According to r2SCAN, ZrCoGe (space group P6̄2m, no. 189) has a DOS at E_F of 0.37 per eV per atom.

According to r2SCAN, TiNi₆Al₅ (space group Immm, no. 71) has a DOS at E_F of 0.48 per eV per atom.

At the r2SCAN level, Mg₄Rh₂AgAu (space group R3̄m, no. 166) shows a DOS at E_F of 0.43 per eV per atom.

According to r2SCAN, BaRh₂B₂N (space group I4/mmm, no. 139) has a DOS at E_F of 0.20 per eV per atom.

At the r2SCAN level, YAg₃F₇ (space group Cm, no. 8) shows a DOS at E_F of 0.46 per eV per atom.

At the r2SCAN level, W₃Mn₈Al (space group P3m1, no. 156) shows a DOS at E_F of 0.77 per eV per atom.

According to r2SCAN, Fe2PdP (space group Cmcm) has a DOS at E_F of 0.34 per eV per atom.

At the r2SCAN level, Pd₅In₂Ge (space group Pbam, no. 55) shows a DOS at E_F of 0.34 per eV per atom.

At the r2SCAN+rVV10 level, La5Si2P2 (space group Cmce) shows a DOS at E_F of 0.84 per eV per atom.

At the r2SCAN level, Ta₆MoCr (space group I4/mmm, no. 139) shows a DOS at E_F of 0.98 per eV per atom.

At the r2SCAN level, CaRuRhP₂ (space group I4̄m2, no. 119) shows a DOS at E_F of 0.36 per eV per atom.

According to r2SCAN, YB₆ (space group Pm3̄m, no. 221) has a DOS at E_F of 0.11 per eV per atom.